Simulation summary

initially bare InP(110), after adsorbing 4.1 F per nm², reaction F(g) → F(surface), 1.47 nm² cell
functional: HSE06//r2SCAN+rVV10
remark: r2SCAN+rVV10 missed its lab check on metals; a rebuilt layer, which a real surface needn't reach
average reaction energy from zero to this coverage: -4.11 eV

O-precovered Mo(110) (θ_O = 0.5 ML, 2×1, threefold hollows) after F adsorption to a coverage of 21.5 nm⁻², reaction 1/2 F2(g) → F(surface), lateral cell area of 1.12 nm²
functional: RPBE//r2SCAN+rVV10
remark: r2SCAN+rVV10 missed its lab check; a rebuilt layer, which a real surface needn't reach
average reaction energy from zero to this coverage: -3.01 eV
interval-averaged reaction energy (coverage from 14.3/nm² to the current coverage): -3.12 eV

initially unpassivated ruthenium (0001) surface with chlorine adsorbed to an areal density of 4.0 atoms/nm², reaction Cl(g) → Cl(surface), lateral cell area of 0.76 nm²
functional: r2SCAN+rVV10
remark: this method missed its lab check
average reaction energy from zero to this coverage: -4.14 eV

restructured surface of fluorine-containing amorphous HfO$_{2}$ following exchange of 0.8 oxygen atoms per nm² for 2 F apiece, reaction O(surface) + F2(g) → 2 F(surface) + 1/2 O2(g), lateral cell area of 1.20 nm²
functional: HSE06//r2SCAN+rVV10
remark: not checked against measurements; one patch of a glass that a learned potential made
average reaction energy from zero to this coverage: -4.38 eV

initially unpassivated aluminum (110) surface with sulfur adsorbed to an areal density of 13.3 atoms/nm², reaction S(g) → S(surface), lateral cell area of 0.90 nm²
functional: RPBE//r2SCAN+rVV10
remark: r2SCAN+rVV10 missed its lab check; a rebuilt layer, which a real surface needn't reach
average reaction energy from zero to this coverage: -4.53 eV

initially bare Si0.5Ge0.5(100), with buckled dimers (p(2×2)), after adsorbing 3.3 Br per nm², reaction Br(g) → Br(surface), lateral cell area of 1.23 nm²
functional: r2SCAN+rVV10
remark: this method missed its lab check on metals; one random arrangement of the alloy
average reaction energy from zero to this coverage: -3.43 eV

surface formed by adsorbing HF on bare MgO(100) at an areal density of 11.4 nm⁻², reaction HF(g) → HF(surface, split or whole), lateral cell area of 1.41 nm²
functional: RPBE//r2SCAN+rVV10
remark: not checked against measurements; a rebuilt layer, which a real surface needn't reach
average reaction energy from zero to this coverage: -1.34 eV
interval-averaged reaction energy (coverage from 8.5/nm² to the current coverage): -1.22 eV

initially unpassivated tungsten (110) surface with chlorine adsorbed to an areal density of 4.7 atoms/nm², reaction 1/2 Cl2(g) → Cl(surface), lateral cell area of 0.85 nm²
functional: r2SCAN+rVV10
remark: this method missed its lab check
average reaction energy from zero to this coverage: -3.07 eV
interval-averaged reaction energy (coverage from 3.5/nm² to the current coverage): -3.04 eV

4H-SiC(0001), with one H on each top Si atom, after adsorbing 2.0 O per nm², reaction O(g) → O(surface), lateral cell area of 0.98 nm²
functional: RPBE//r2SCAN+rVV10
remark: r2SCAN+rVV10 missed its lab check on metals; a rebuilt layer, which a real surface needn't reach; on the hexagonally stacked one of this polytype's two terraces
average reaction energy from zero to this coverage: -5.91 eV

rearranged form of hydroxylated hexagonal La2O3(0001), with OH, after replacing 10.0 OH per nm² by F, reaction OH(surface) + 1/2 F2(g) → F(surface) + 1/2 O2(g) + 1/2 H2(g), 1.20 nm² cell
functional: RPBE//r2SCAN+rVV10
remark: not checked against measurements; a rebuilt layer, which a real surface needn't reach
average reaction energy from zero to this coverage: -1.18 eV

initially unpassivated, dimerized germanium (100) in the buckled p(2×2) structure, after adsorbing 3.1 oxygen atoms per nm², reaction 1/2 O2(g) → O(surface), lateral cell area of 1.28 nm²
functional: rev-vdW-DF2//r2SCAN+rVV10
remark: r2SCAN+rVV10 missed its lab check on metals; a rebuilt layer, which a real surface needn't reach
average reaction energy from zero to this coverage: -2.62 eV
interval-averaged reaction energy (coverage from 1.6/nm² to the current coverage): -2.80 eV

hydroxylated bixbyite In$_{2}$O$_{3}$(111) (3.4 bridging OH/nm²) after adsorption of 1.1 HF/nm², reaction HF(g) → HF(surface, split or whole), lateral cell area of 1.78 nm²
functional: HSE06//r2SCAN+rVV10
remark: not checked against measurements; a rebuilt layer, which a real surface needn't reach
average reaction energy from zero to this coverage: -1.42 eV
interval-averaged reaction energy (coverage from 0.6/nm² to the current coverage): -1.46 eV

initially unpassivated platinum (111) surface with chlorine adsorbed to an areal density of 1.2 atoms/nm², reaction HCl(g) → Cl(surface) + 1/2 H2(g), lateral cell area of 0.80 nm²
functional: r2SCAN+rVV10
remark: this method missed its lab check; r2SCAN+rVV10's magnetism here may be an artefact
average reaction energy from zero to this coverage: -0.72 eV

initially uncovered monoclinic-phase ZrO$_{2}$ ($\bar{1}$11) facet following adsorption of 0.8 HCl per square nanometre, reaction HCl(g) → HCl(surface, split or whole), lateral cell area of 1.33 nm²
functional: r2SCAN+rVV10
remark: not checked against measurements
average reaction energy from zero to this coverage: -2.16 eV

initially unpassivated iridium (111) surface with fluorine adsorbed to an areal density of 1.3 atoms/nm², reaction 1/2 F2(g) → F(surface), lateral cell area of 0.76 nm²
functional: rev-vdW-DF2//r2SCAN+rVV10
remark: r2SCAN+rVV10 missed its lab check
average reaction energy from zero to this coverage: -2.45 eV

clean rutile TiO$_{2}$(110) surface after O → 2 Cl exchange at 5.2 O sites per nm², reaction O(surface) + Cl2(g) → 2 Cl(surface) + 1/2 O2(g), lateral cell area of 1.15 nm²
functional: RPBE//r2SCAN+rVV10
remark: not checked against measurements; a rebuilt layer, which a real surface needn't reach; sensitive to the slab's thickness
average reaction energy from zero to this coverage: 0.48 eV

rearranged form of bare β-Si3N4(0001), after replacing 2 N by 3 O at 0.7 places per nm², reaction 2 N(surface) + 3/2 O2(g) → 3 O(surface) + N2(g), lateral cell area of 1.50 nm²
functional: RPBE//r2SCAN+rVV10
remark: not checked against measurements; its edge-sharing tetrahedra may be unusually reactive
average reaction energy from zero to this coverage: -9.58 eV

AlN(10-10), with one OH on each top Al and one H on each top N, after adsorbing 4.3 HF per nm², reaction HF(g) → HF(surface, split or whole), 0.93 nm² cell
functional: rev-vdW-DF2//r2SCAN+rVV10
remark: not checked against measurements; a rebuilt layer, which a real surface needn't reach; the starting surface has a lower form
average reaction energy from zero to this coverage: -2.19 eV
interval-averaged reaction energy (coverage from 2.2/nm² to the current coverage): -2.36 eV

F-covered GaN(10$\bar{1}$0) at a coverage of 12.2 F atoms/nm², starting from the clean surface, reaction F(g) → F(surface), lateral cell area of 0.99 nm²
functional: RPBE//r2SCAN+rVV10
remark: not checked against measurements; a rebuilt layer, which a real surface needn't reach
average reaction energy from zero to this coverage: -3.95 eV

TiN(111), with a full layer of O in the places of the next N, after adsorbing 3.2 Cl per nm², reaction HCl(g) → Cl(surface) + 1/2 H2(g), lateral cell area of 0.93 nm²
functional: RPBE//r2SCAN+rVV10
remark: not checked against measurements; a rebuilt layer, which a real surface needn't reach
average reaction energy from zero to this coverage: -1.16 eV

initially bare NiAl(110), after adsorbing 1.1 I per nm², reaction 1/2 I2(g) → I(surface), 0.92 nm² cell
functional: rev-vdW-DF2//r2SCAN+rVV10
remark: r2SCAN+rVV10 missed its lab check
average reaction energy from zero to this coverage: -1.57 eV

initially unpassivated copper (111) surface with oxygen adsorbed to an areal density of 27.3 atoms/nm², reaction 1/2 O2(g) → O(surface), lateral cell area of 0.66 nm²
functional: r2SCAN+rVV10
remark: this method missed its lab check; a rebuilt layer, which a real surface needn't reach
average reaction energy from zero to this coverage: -1.50 eV
interval-averaged reaction energy (coverage from 18.2/nm² to the current coverage): -1.41 eV

Si(111) with a full top-site Cl termination (one Cl per top Si atom) after adsorbing 3.5 Cl per nm², reaction 1/2 Cl2(g) → Cl(surface), lateral cell area of 1.15 nm²
functional: rev-vdW-DF2//r2SCAN+rVV10
remark: r2SCAN+rVV10 missed its lab check on metals; a rebuilt layer, which a real surface needn't reach
average reaction energy from zero to this coverage: -0.78 eV
interval-averaged reaction energy (coverage from 1.7/nm² to the current coverage): -1.15 eV

initially bare CoSi2(111), ending in a Si-Co-Si trilayer, after adsorbing 0.9 F per nm², reaction HF(g) → F(surface) + 1/2 H2(g), lateral cell area of 1.10 nm²
functional: RPBE//r2SCAN+rVV10
remark: not checked against measurements
average reaction energy from zero to this coverage: -0.76 eV